compound	space group	case	theory	average isomer shift relative to InSb [mm/s]
orthorhombic BaSrCdSb2	Cmc21, #36	Sb-121 Mossbauer data	r²SCAN+rVV10	0.92
orthorhombic Ca3Sb4	Cmcm, #63	Sb-121 Mossbauer data	r²SCAN+rVV10	-0.90
Ba7Sb4O	C2/m	121Sb Mössbauer spectrum	r²SCAN+rVV10	1.16
tetragonal Sr2PtCu3Sb4	P-4m2, #115	Sb-121 Mossbauer data	DFT (r2SCAN)	0.21
tetragonal Zr2TiPd4Sb4	I-42m, #121	Sb-121 Mossbauer data	DFT (r2SCAN)	1.65
monoclinic CaSb2S4	C2, #5	Sb-121 Mossbauer data	r²SCAN+rVV10	-5.28
tetragonal Ca2Rh4ZnSb3	P-4m2, #115	Sb-121 Mossbauer data	DFT (r2SCAN)	2.02
monoclinic lanthanum diantimonide	P21/c, #14	Sb-121 Mossbauer data	r²SCAN+rVV10	-0.47
monoclinic MgTa2Ir3Sb3	Cc, #9	Sb-121 Mossbauer data	DFT (r2SCAN)	2.87
monoclinic LaSb2P	Pm, #6	Sb-121 Mossbauer data	r²SCAN+rVV10	-1.24
tetragonal Sr2Ir4ZnSb3	P-4m2, #115	Sb-121 Mossbauer data	DFT (r2SCAN)	2.36
monoclinic Zr4Nb2C3Sb3	C2/c, #15	Sb-121 Mossbauer data	DFT (r2SCAN)	0.54
orthorhombic CsNaSb2	Pnma, #62	Sb-121 Mossbauer data	r²SCAN+rVV10	-0.62
Zr3PdSb7	Pnma	121Sb Mössbauer spectrum	DFT (r2SCAN)	-0.24
monoclinic Li3RaSb2	C2/m, #12	Sb-121 Mossbauer data	r²SCAN+rVV10	1.21
orthorhombic Ba3Pt2Sb3	Cmcm, #63	Sb-121 Mossbauer data	r²SCAN+rVV10	0.74
orthorhombic ScSb2	Pnma, #62	Sb-121 Mossbauer data	DFT (r2SCAN)	-0.73
tetragonal Sr2RhIr3Sb4	P-4m2, #115	Sb-121 Mossbauer data	DFT (r2SCAN)	1.97
tetragonal Ca10Sb4O3	I4/mmm, #139	Sb-121 Mossbauer data	DFT (r2SCAN)	1.91
monoclinic Zr3Pd4Sb4	Pm, #6	Sb-121 Mossbauer data	DFT (r2SCAN)	1.75
indium monoantimonide-IV	Cmcm, #63	Sb-121 Mossbauer data	r²SCAN+rVV10	-1.33
orthorhombic Y6Co2Sb	Immm, #71	Sb-121 Mossbauer data	DFT (r2SCAN)	1.39
trigonal Ca3Ni2Zn2Sb4	P-3m1, #164	Sb-121 Mossbauer data	DFT (r2SCAN)	1.59
LiAgSb2Se4	P2/m	121Sb Mössbauer spectrum	DFT (r2SCAN)	-7.98